Computed values

Crystal; Space group; Theory; DOS within ~0.2 eV of EF [states/eV per atom]
trigonal Cu2Ag7; P-31m, trigonal; rMS-RPBEl; 0.240